Simulation summary

1. CuAu-I GaAlAs2, point defect Fe_i, an ordered alloy: HSE06 hybrid DFT d_min(Fe–As), q = +2 2.46 Å, d_min(Fe–Ga), q = +1 2.55 Å